Simulation summary

HfNb2CN2 (space group #156), under biaxial strain of -1% in the (11-20) plane | PBE | electronic density of states near the Fermi level (within about 0.2 eV) 0.408 states/eV per atom